Simulation summary

vdW-DF2 run on Ga3Ir2Ti3 [P-62m, no. 189] finished: density of states within about 0.4 eV of the Fermi energy = 0.543 states/eV per atom
r²SCAN run on TiSe (titanium monoselenide) [P63/mmc, no. 194] finished: density of states within about 0.4 eV of the Fermi energy = 0.670 states/eV per atom
HSE run on CoCeSi3 [Fmm2, no. 42] finished: density of states within about 0.4 eV of the Fermi energy = 0.432 states/eV per atom
PBEsol+U run on Ag3O [P-31m, no. 162] finished: density of states within about 0.4 eV of the Fermi energy = 0.220 states/eV per atom
rMS-RPBEl run on Al2GaInSrBa [Imm2, no. 44] finished: density of states within about 0.4 eV of the Fermi energy = 0.331 states/eV per atom
GGA-PBEsol run on HfMnGe [P-62m] finished: density of states within about 0.4 eV of the Fermi energy = 0.842 states/eV per atom, highest phonon frequency at q = 0 for the cell used in the calculation = 294.1 cm^-1
vdW-DF2 run on AlGa4Ni6Si [I4/mmm, no. 139] finished: density of states within about 0.4 eV of the Fermi energy = 0.393 states/eV per atom
PBEsol+SOC run on Pt4MoV [Pmmm, no. 47] finished: density of states within about 0.4 eV of the Fermi energy = 0.692 states/eV per atom
optB88-vdW run on Ru4Ca3SrP4 [I4mm, no. 107] finished: density of states within about 0.4 eV of the Fermi energy = 0.582 states/eV per atom
r²SCAN run on Ta3Ru [P4/mmm] finished: density of states within about 0.4 eV of the Fermi energy = 0.493 states/eV per atom
GGA-PBEsol run on GaAl2Cr6C3 [C2/m, no. 12] finished: density of states within about 0.4 eV of the Fermi energy = 0.880 states/eV per atom, near-EF spin polarization = -8.71 %, G_Hill = 86.55 GPa, isotropic Young's modulus in the Voigt–Reuss–Hill (VRH) scheme = 225.3 GPa, highest phonon frequency at q = 0 for the cell used in the calculation = 744.7 cm^-1, maximum spin magnetic moment on a single atom = 0.608 μB
DFT-LDA run on InAl5As4Bi2 [P3m1, no. 156] finished: density of states within about 0.4 eV of the Fermi energy = 0.161 states/eV per atom
HSE run on NiCoFeMn [I-4m2, no. 119] (remark: doubtful: it relaxed to a cell whose proportions differ from the given one's by over 8%) finished: density of states within about 0.4 eV of the Fermi energy = 0.376 states/eV per atom, near-EF spin polarization = -42.02 %, maximum spin magnetic moment on a single atom = 3.917 μB, excess enthalpy over a mechanical mixture of I-4m2 Mn2CoNi and I-4m2 Fe2CoNi = -1.013 meV atom⁻¹
r²SCAN+rVV10 run on Sn4In2Pd3Ni3 [Imm2, no. 44] finished: density of states within about 0.4 eV of the Fermi energy = 0.367 states/eV per atom, excess enthalpy over a mechanical mixture of P6/mmm Ni3InSn2 and P6/mmm Pd3InSn2 = 28.12 meV atom⁻¹
r²SCAN run on Mg2BC2 [I4/mmm] finished: density of states within about 0.4 eV of the Fermi energy = 0.188 states/eV per atom, G_Hill = 49.32 GPa, isotropic Young's modulus in the Voigt–Reuss–Hill (VRH) scheme = 129.0 GPa, highest phonon frequency at q = 0 for the cell used in the calculation = 1485 cm^-1, νH = 0.308, longitudinal sound velocity vl (polycrystalline) = 8.568 km/s
r²SCAN+rVV10 run on Pt3CoSi8 [Pm-3m, no. 221] finished: density of states within about 0.4 eV of the Fermi energy = 0.161 states/eV per atom
HSEsol run on In4PtPd7 [P-1, no. 2] finished: density of states within about 0.4 eV of the Fermi energy = 0.250 states/eV per atom, excess enthalpy over a mechanical mixture of C2/m Pd2In and C2/m Pt2In = 2.314 meV atom⁻¹
HISS run on SrMnSnSb [Cmcm] finished: density of states within about 0.4 eV of the Fermi energy = 0.259 states/eV per atom, near-EF spin polarization = 1.59 %, maximum spin magnetic moment on a single atom = 4.633 μB
PBEsol+SOC run on CoMo [Pmma, no. 51] finished: density of states within about 0.4 eV of the Fermi energy = 1.012 states/eV per atom
r²SCAN+rVV10 run on InFe [Cmmm, no. 65] finished: density of states within about 0.4 eV of the Fermi energy = 0.567 states/eV per atom, near-EF spin polarization = -40.63 %, maximum spin magnetic moment on a single atom = 2.674 μB
GGA-PBEsol run on 1T-vanadium diselenide [P-3m1, no. 164] finished: density of states within about 0.4 eV of the Fermi energy = 0.710 states/eV per atom, near-EF spin polarization = 21.87 %, maximum spin magnetic moment on a single atom = 0.731 μB
optB86b-vdW run on AgGeSiAs2P [P1, no. 1] finished: density of states within about 0.4 eV of the Fermi energy = 0.188 states/eV per atom
optB86b-vdW run on Sc4TiVPd6 [C2/m] finished: density of states within about 0.4 eV of the Fermi energy = 0.928 states/eV per atom, near-EF spin polarization = 11.30 %, maximum spin magnetic moment on a single atom = 2.318 μB
r²SCAN+SOC run on SnPtBaSi2 [I4mm, no. 107] finished: density of states within about 0.4 eV of the Fermi energy = 0.320 states/eV per atom, excess enthalpy over a mechanical mixture of I4mm BaPtSn3 and I4mm BaPtSi3 = 42.13 meV atom⁻¹